DFT results

DD-PBE0 on HSE06 geometries run on α-Al2O3 [R-3c], Ca on Al's site next to Zr on Al's site, charge +1, spin 1/2, about C1 symmetry, nucleus: Al with 6 O at 1.85 to 1.98 Å, 1.87 Å from the atom with the most spin (remark: the isotropic part lacks core polarization) finished: isotropic ²⁷Al hyperfine coupling a = -12.1 MHz, axial ²⁷Al hyperfine coupling b (A∥ = a + 2b) = 0.75 MHz